Crystal; Symmetry; Functional; Remark; Result
NaInCr4S8; #216; r2SCAN; -; calculated least direct gap 1.33 eV
NaNi2NpO6; R3; HSE06; -; calculated band gap 2.45 eV
KYVBr6; #163; r2SCAN+U+rVV10; -; "nearest neighbours (V–Br) 2.66 Å; nearest neighbours (Y–Br) 2.79 Å; nearest neighbours (K–Br) 3.21 Å"
Ta2Ni3; P4/nmm; r2SCAN; metallic, and in good metals electrons carry most of the heat; "bulk over shear modulus 2.56; longitudinal sound speed 5.15 km/s; transverse sound speed 2.61 km/s; mean sound speed 2.93 km/s; Debye temperature 367 K; minimum lattice thermal conductivity 1.0 W/(m K)"
Mg3PuZr2N6; #12; r2SCAN; -; net magnetic moment 0.33 μB per atom
HfRhCuSn; #216; HSE06; -; "calculated least direct gap 1.42 eV; calculated band gap with spin-orbit coupling 0.00 eV"
Ba3Cu2; #127; r2SCAN; -; "wavelength (dip in reflectance) 420 nm; reflectance (dip in reflectance) 42 %"
SrZn2Ti2O7; #44; r2SCAN shifted to the HSE06 gap; -; "refractive index at long wavelengths 2.04; electronic permittivity 4.14; refractive index at 589 nm 2.09; birefringence at long wavelengths 0.085; birefringence at 589 nm 0.105; Abbe number 29"
VBr2·2H2O; #12; r2SCAN+U+rVV10 shifted to the HSE06 gap; -; "refractive index at long wavelengths 1.74; electronic permittivity 3.04; refractive index at 589 nm 1.77; birefringence at long wavelengths 0.121; birefringence at 589 nm 0.132; Abbe number 39"
FeGe3; #2; r2SCAN; -; formation energy 0.25 eV per atom
BaPdAuIn2; P4/nmm; r2SCAN; -; resistivity times mean free path along worst axis 35.2 ×10⁻¹⁶ Ω m²
Y2MnS4; Cmc21; r2SCAN shifted to the HSE06 gap; -; "calculated onset above band gap 0.56 eV; onset of direct absorption at 10 per μm 3.47 eV; direct absorption at 589 nm 0.00 per μm; efficiency of an ideal solar cell 0.5 μm thick by direct absorption 9.4 %"
BaCuSnAs2; #12; r2SCAN+rVV10; -; "mean Bader basin volume (Ba) 27.1 Å³; mean Bader basin volume (Cu) 14.6 Å³; mean Bader basin volume (Sn) 26.8 Å³; mean Bader basin volume (As) 28.2 Å³"
MgCuAl3; #11; r2SCAN; -; "nearest neighbours (Cu–Al) 2.52 Å; nearest neighbours (Mg–Cu) 2.77 Å"
NbRuPd2; #123; r2SCAN; -; "mean Bader basin volume (Nb) 12.6 Å³; mean Bader basin volume (Ru) 16.0 Å³; mean Bader basin volume (Pd) 15.6 Å³"
Zn6InGa8; #148; r2SCAN; -; "field gradient Vzz (Zn) -2.88 ×10²¹ V/m²; field gradient's asymmetry (Zn) 0.47; quadrupole coupling size (Zn) 8.50 MHz; highest NQR line (Zn) 2.45 MHz; field gradient Vzz (In) -6.74 ×10²¹ V/m²; field gradient's asymmetry (In) 0.00"
SrSe2F10; #15; r2SCAN+rVV10; -; "field gradient Vzz (Sr) 3.80 ×10²¹ V/m²; field gradient's asymmetry (Sr) 0.95; quadrupole coupling size (Sr) 28.0 MHz; highest NQR line (Sr) 4.31 MHz; field gradient Vzz (Se) -20.8 ×10²¹ V/m²; field gradient's asymmetry (Se) 0.05"
Co3Ga2; #123; r2SCAN; -; "nearest neighbours (Co–Co) 2.43 Å; nearest neighbours (Co–Ga) 2.47 Å"
Ba4CoTa10O30; #44; r2SCAN+U; -; magnetisation 0.058 T
Ca2FeIr3Ge4; #115; r2SCAN; -; "mean Bader charge (Ca) 1.43 e; mean Bader charge (Fe) 0.35 e; mean Bader charge (Ir) -1.26 e; mean Bader charge (Ge) 0.14 e"
Na3PtIn3O8; #166; r2SCAN; -; mean electron effective mass 0.39 electron masses
MnPt5; #12; r2SCAN; -; "nearest neighbours (Mn–Pt) 2.76 Å; nearest neighbours (Pt–Pt) 2.76 Å"
YPo; Fm-3m; r2SCAN+rVV10; -; nearest neighbours (Y–Po) 3.15 Å
ULMOF-2 (dilithium biphenyldicarboxylate); -; r2SCAN+rVV10; -; calculated band gap 2.94 eV
MnSbO; #129; r2SCAN+rVV10; -; net magnetic moment 0.00 μB per atom
AgPbF6; P-1; r2SCAN; -; mean electron effective mass 25.00 electron masses
Sr3BiMn2Ti2O12; #12; HSE06; -; "sizes of the largest moments within atomic spheres (Mn) 2.98 μB; sizes of the largest moments within atomic spheres (O) 0.13 μB"
Zr6RhCu5; #65; r2SCAN; -; "plasma frequency 3.31 eV; rms Fermi velocity 3.13 ×10⁵ m/s; resistivity times mean free path 15.4 ×10⁻¹⁶ Ω m²; lowest plasma frequency 3.27 eV; highest plasma frequency 3.33 eV; resistivity times mean free path along best axis 15.0 ×10⁻¹⁶ Ω m²"
YRh4In; #216; r2SCAN; -; "permittivity at 633 nm (ε1) -15; permittivity at 633 nm (ε2) 30"
SrAsO3; #8; r2SCAN; -; "electron density of states mass 2.5 m_e; effective density of conduction states at 300 K 9.9e+19 per cm³; distance to the next conduction band 0.72 eV; hole mass 3.3 m_e; hole density of states mass 12 m_e; effective density of valence states at 300 K 9.9e+20 per cm³"
C5H6O2S3Se; P21/c; r2SCAN+rVV10; -; mean electron effective mass 4.10 electron masses
Sr2Cu3AgSb4; #115; r2SCAN; -; "electrons per atom (filled shells, Sb 5p) 4.1; band centre from the Fermi level (filled shells, Sb 5p) -3.06 eV"